Calculated properties

| crystal | space group | case | functional | remark | result |
|---|---|---|---|---|---|
| Cu2GeS2Se | Imm2 | Mg substituting for Cu, 1 in 10 | r²SCAN | - | lattice parameter a 3.944 Å; length of lattice vector b 11.29 Å; unit cell dimension c 5.337 Å; average distance from the dopant site to its 4 nearest neighbors 2.480 Å; relative change in volume per atom 2.429 % |
| ScZnGaAl | Pmmm | neutral Cᵢ, 32-atom cell | SG4 | - | electronic density of states near the Fermi level (within about 0.4 eV) 0.311 states/eV per atom |
| ScNi₂Zn | P4/mmm | neutral Zn_{Ni}, 32-atom cell | OFR2 | - | electronic density of states near the Fermi level (within about 0.4 eV) 0.462 states/eV per atom |
| cesium tetrafluoroantimonate(III) (CsSbF₄) | C2 | (1 0 0)-oriented surface, 11.3 Å film | mBEEF | doubtful: it includes the strain energy of another functional's geometry | surface formation energy 0.13 J m⁻² |
| SrPdAgAs₂ | P4/nmm | - | vdW-DF | - | electronic density of states near the Fermi level (within about 0.2 eV) 0.294 states/eV per atom |
| Y₃CBi | P4/mbm | - | r²SCAN | - | atomic volume 23.7 Å3/atom |
| ZrPt7Si2 | I4/mmm | - | GGA-PBEsol | - | electronic density of states near the Fermi level (within about 0.2 eV) 0.220 states/eV per atom; Voigt–Reuss–Hill shear modulus 91.92 GPa; Young's modulus (Voigt–Reuss–Hill average) 244.5 GPa; C11 343.1 GPa; C12 215.0 GPa; C13 166.2 GPa |
| β-mercury tetraborate | - | neutral Va_{B} (site 2 of 2), 48-atom cell | MS0 | - | net spin magnetization integrated over the cell 3 μ_B; largest single-site spin moment (m_max) 0.627 μ_B |
| BaAu₃Bi₃ (0001) | P6₃/m | 9.6 Å film | r²SCAN | - | workfunction 4.02 eV |
| RhPt3Al4 | R3 | neutral Rh vacancy, 32-atom cell, from the pure elements | r2SCAN+SOC | doubtful: it includes the strain energy of another functional's geometry | E_form 1.68 eV |
| AuCu | I4₁/amd | - | LDA | - | computed band-gap energy 0.00 eV |
| TiVAs (1 0 0) | P4/nmm | 8.9 Å film | MACE-MPA-0 (machine-learned potential) | - | surface formation energy 1.86 J m⁻² |